DFT-PBE gives CsTe2O6 (R-3m) a heat of formation of -1.14 eV per atom. DFT-r2SCAN gives Al$_{4}$W$_{3}$Ge$_{2}$ (C2) a magnetization M of 0.00 μB per atom. DFT-r2SCAN predicts that Re5CoAl3 (Fmm2) has a heat of formation of -0.25 eV per atom. PBEsol+DMFT at 600 K gives Fe$_{5}$ZnO$_{8}$ (F$\bar{4}$3m) a magnetic-ion share of the DOS at whichever edge of that gap has the smaller share of 41 %. DFT-r2SCAN predicts that CsTaAs$_{2}$O$_{8}$ (C2/m) has a heat of formation of -2.01 eV per atom. DFT-r2SCAN gives MoPbCa$_{2}$O$_{6}$ (Cmcm) a cell volume per atom of 17.8 Å^3/atom. r²SCAN+rVV10 predicts that AlGdI (P$\bar{3}$m1) has a largest local moment of 7.16 μ_B, a magnetization of 0.94 T, an absolute DOS spin polarization at E$_{F}$ of 31 % and an energy of the lowest non-ferromagnetic order relative to the ferromagnetic state of -14 meV per magnetic atom. DFT-r2SCAN predicts that Nb$_{3}$ZrO$_{6}$ (R$\bar{3}$) has a heat of formation of -2.88 eV per atom. r²SCAN+rVV10 predicts that TaCu$_{2}$LiSe$_{4}$ (I$\bar{4}$2m) has a mass density of 5.90 g cm⁻³, a decomposition energy (negative if stable) of 21 meV per atom and a cohesive energy per atom of 4.36 eV per atom. derived from the RPA on formation and cohesion (on PBEsol's orbitals) gives beta-Li$_{3}$N (P6$_{3}$/mmc) an E$_{form}$(RPA) normalised by the number of N atoms of -1.69 eV. DFT-r2SCAN gives NbFeCsSe$_{4}$ (I$\bar{4}$) a largest local moment of 3.30 μ_B, a magnetization of 0.00 T and an energy of the lowest non-ferromagnetic order relative to the ferromagnetic state of -6.7 meV per magnetic atom. r²SCAN+rVV10 gives SnSrCs$_{2}$I$_{6}$ (P4/mmm) a mass density of 4.16 g cm⁻³, a decomposition energy (negative if stable) of 53 meV per atom and a cohesive energy per atom of 3.01 eV per atom.